DFT results

Compound	Space group	Case	Method	Calculated electronic band gap [eV]
Ir2Si	Pnma	(010) surface, 4.0 Å film	DFT (r2SCAN)	0.00
barium orthosilicate	P21/m, #11	(010) facet, film thickness 8.5 Å	HSE12s	4.84